We ran rev-vdW-DF2 on adsorbed cyclo[C(CH(CH3)2)CHCC(CH3)(O)CHCH] on the Ru(10-15) surface and found that its shortest interfacial H–Ru bond, adsorbate H to surface Ru is 1.97 angstrom, its shortest interfacial C–Ru bond, adsorbate C to surface Ru is 2.06 angstrom, its shortest interfacial O–Ru bond, adsorbate O to surface Ru is 2.04 angstrom, its d_max(C-C) within the adsorbate is 1.54 angstrom and its d_C–O of the adsorbed species is 1.45 angstrom.

We ran r2SCAN+rVV10 on SiMe4 adsorbed on bare RuAl(110) (molecular adsorption, coverage 1.00 nm⁻²) and found that its closest bonding distance of adsorbate H to surface Ru is 2.06 angstrom and its largest change in d(C–H) from the free to the adsorbed molecule is 0.029 angstrom.